Simulation summary

interstitially incorporated Mo in amorphous Hf2Si2O5N2, defect charge +1, EF at mid-gap, mean over cells (lowest-energy site in each) by HSE06 on r2SCAN geometries (remark: not checked against measurements; a learned potential made the glass) → solution energy (against a free Mo atom) -2.68 eV
P atom occupying an interfacial Si site in the NiSi2(111)/3C-SiC(111) coincidence structure (both slabs Si-terminated), 1 solute per 1.13 nm², 9:13 surface unit cell match, twist angle 13.9°, SiC strain 2.9% and 2.9% by DFT-r2SCAN (remark: not checked against measurements; an idealized interface, with no sites tried inside the SiC) → segregation energy from a substitutional site in bulk NiSi2 (negative if bound) (most stable site) -0.80 eV
amorphous indium zinc oxide with an atomic In:Zn ratio of 1:2, O atom (bonded to 1 In and 3 Zn; 3.10 Å from the defect) at an O vacancy (charge 0; the missing O was bonded to 3 Zn; nearest metals Zn at 1.5 Å, Zn at 1.7 Å, Zn at 1.7 Å, Zn at 2.9 Å and Zn at 3.2 Å) by LAK on r2SCAN geometries (remark: such values missed their lab check; a learned potential made the glass; the sign means little, as η is near 1) → quadrupole coupling C_Q of ¹⁷O -1.97 MHz
4H-SiC (P63mc), F on C's site next to Mg on Si's site, 4H polytype, charge +1, Cs symmetry, local vibrational mode: the only one, mostly of atoms other than the defect's Mg and F by DFT-r2SCAN (remark: may depend on the cell's size and k-points; may lie within the host's longitudinal optical band) → share of the mode's kinetic energy (on a C 2.05 Å from the defect's Mg, the higher in share of 2 such) 0.22, share of the mode's kinetic energy (on a C 2.05 Å from the defect's Mg, the lower in share of 2 such) 0.18
Zn impurity at the bcc W Σ5 (210)[001] symmetric tilt GB, substituted for W, areal solute concentration 1.11 atoms/nm² by LAK + Landauer transport (remark: the same calculation in r2SCAN missed its lab check on pure metals' clean boundaries; may not be converged) → specific resistance added to the clean boundary's 0.11 fΩ m², specific resistance 1.70 fΩ m², mean electron reflection probability 56.0 %, Landauer conductance per area 0.3285 ×10¹⁵ S/m²
interstitial H defect near the a-SiO2/β-Ga2O3 interface with (010) orientation, host a-SiO2, depth from interface 2: 1.6 Å, bonded neighbors: 1 O at q = +1, 1 Ga at q = -1 by DFT-HSE06 (remark: one site in one model; its depth differs with its charge; this method missed its lab check; includes rebonding) → mass-weighted displacement ΔQ between the charge states (+1/-1) 8.9 amu^½ Å
bare β-Si3N4(0001), C atom (in C2H5; bonded to 3 H and C) of reacted C2H6 (split into C2H5 (on Si) and H (on N)), coverage 0.67 per nm² by PBEsol ΔSCF on r2SCAN+rVV10 geometries (remark: its lab check passed, but had no case like this; the surface is metastable, as it has a lower form; other products may be lower) → core-level C 1s binding energy (from the vacuum level of the adsorbate-free surface, calibrated to one measured line) 289.95 eV
Sn_6 adsorbed on a 2D h-BN monolayer, no reaction with the surface by r2SCAN+rVV10 (remark: this method missed its lab check) → energy of the heaped or upright form less the flat-lying form -1.40 eV
indium(III) phosphide (F-43m), substitutional Si on the P site at the P core of the undissociated 60° dislocation, Burgers vector 1/2⟨110⟩, line along ⟨110⟩, glide plane (111), core structure: glide set, with a 5/7 ring and a single period, one defect per 16.7 Å of line by DFT-r2SCAN (remark: this method missed its lab check in Si; includes the potential of a charged line, which depends on the cell) → binding energy to the dislocation (positive if they attract, Fermi level 0.53 eV above the valence band) 1.47 eV, binding energy to the dislocation (positive if they attract, Fermi level 0.89 eV above the valence band) 0.75 eV
a single Ti adatom on Ag(111) under 3% of biaxial tension by transition-state theory on RPBE with r2SCAN+rVV10's prefactor (remark: not checked against measurements; only a scale, as the barrier is under 3 kT) → rate per path of hopping in the easiest direction (25 °C) 1.2e+12 s⁻¹, rate per path of hopping in the easiest direction (100 °C) 1.3e+12 s⁻¹, rate per path of hopping in the easiest direction (250 °C) 1.5e+12 s⁻¹, rate per path of hopping in the easiest direction (400 °C) 1.6e+12 s⁻¹
the aqueous cleavage of the Si-Si bond of Si(OH)F-Si on an edge of a ten-atom cage cut from silicon and capped with H, as on a (100) face (a cluster model of silicon) by water (helped by H3PO4), 3 further explicit waters, etchant at 1 mol/L, associative path by ωB97M-V/C-PCM//B3LYP-D4 (remark: this method missed its lab check) → Gibbs energy of the reactant complex relative to the separated reactants (25 °C) 15.7 kJ/mol, Gibbs energy of the first intermediate relative to the separated reactants (adduct, 25 °C) 102.0 kJ/mol, Gibbs energy of the second transition state relative to the separated reactants (Si-Si breaks, 25 °C) 92.8 kJ/mol, Gibbs energy of the second intermediate relative to the separated reactants (with the bond broken and a new group on the center, 25 °C) 77.2 kJ/mol, Gibbs energy of the third transition state relative to the separated reactants (H transfer, 25 °C) 89.2 kJ/mol, Gibbs energy of the product complex relative to the separated reactants (25 °C) -61.5 kJ/mol
α-cristobalite SiO2(101) with 4.9 single silanols per nm², band of the Si-O stretch of OH bonded to Si (mixed with the bend of OH bonded to Si; motion of the slab's own bonds; the lower in wavenumber of 2 such; 2 modes per cell) at the reacting site before the step O-SiMe3* + SiH2Cl2 → O-SiH2Cl* + SiMe3Cl (earlier: SiMe3(NMe2) binds at O-H and loses NMe2 as HNMe2), 1.6 nm² cell by r2SCAN+rVV10 (remark: not checked against measurements) → infrared intensity (per cell, field normal to the surface) 200 km/mol